Computed values

Formula & Symmetry & System & Theory & Remark & Result \\
\hline
WGa$_{2}$B$_{2}$ & Imm2, No. 44 & biaxially strained by -0.8% in the (100) plane & DFT (PBE) & - & longest distance from B to its first shell of neighbours 1.705 Å; strain normal to the (100) plane 0.524 % \\
HfZr3O8 & P-4m2 & +1.6% biaxial strain in the (001) plane, other dimensions held & rev-vdW-DF2 & - & calculated smallest direct gap 3.933 eV \\
YbSnWO$_{6}$ & P4mm, No. 99 & - & SevenNet-0 (machine-learned potential) & - & volume 13.9 Å³ per atom \\
Ru$_{5}$Cu$_{3}$ & Im-3m, No. 229 & - & SevenNet-l3i5 (machine-learned potential) & - & energy of formation 0.40 eV per atom \\
MgCo$_{3}$Ti$_{4}$O$_{12}$ & Im-3, No. 204 & - & PBE+U & - & net moment 0.45 μB per atom \\
AgCuCl$_{2}$ & R3m, No. 160 & - & MS2 & - & mean electron mass 0.23 electron masses \\
GaBCO & - & free-standing 2D crystal & DFT-LDA & doubtful & ionization potential 6.58 eV \\
RuCo$_{2}$NiSi$_{8}$ & C2/m, No. 12 & biaxially strained by -2% in the (100) plane & DFT (PBEsol) & - & volume 12.9 Å³ per atom \\
FePtNi$_{2}$ & R-3m, No. 166 & uniaxial strain ∥ [0001]: -1% & DFT (PBEsol) & - & mean transverse strain 0.275 % \\
Ruddlesden-Popper Sr$_{2}$HfO$_{4}$ & I4/mmm, No. 139 & at 4 gigapascals & DFT (PBE) & - & lattice constant a 4.074 Å; lattice constant c 12.70 Å; density 6.584 g/cm³; mean distance to the nearest neighbour 2.151 Å; mean distance from the Sr site to its 9 nearest neighbours 2.779 Å \\
Zr$_{2}$CO & R-3m, No. 166 & - & MACE-MPA-0 (machine-learned potential) & - & shear modulus (Hill average) 101.3 GPa; Young's modulus (Hill average) 264.1 GPa; elastic constant C11 357.4 GPa; elastic constant C12 163.4 GPa; elastic constant C13 147.1 GPa; elastic constant C33 385.1 GPa \\
Sc$_{4}$YInN$_{6}$ & Pm, No. 6 & - & PW91 & doubtful: it includes the strain energy of another functional's geometry & energy of formation -1.51 eV per atom \\
Al$_{3}$P$_{2}$As & Cm, No. 8 & - & optB86b-vdW & doubtful & mean electron mass 0.32 electron masses \\
CdZn$_{3}$O$_{4}$ & Pm, No. 6 & - & DFT (PBEsol) & doubtful: the gap is so narrow that the bands may be inverted & hole mass (harmonic mean over directions) 0.198 m_e \\
SnMgO$_{2}$ & - & free-standing 2D crystal & DFT (PBE) & - & hole mass (harmonic mean over directions) 1.522 m_e \\
Tl$_{3}$MnReO$_{8}$ & Cm, No. 8 & - & PBE+U & - & largest spin moment on one atom 1.060 μB \\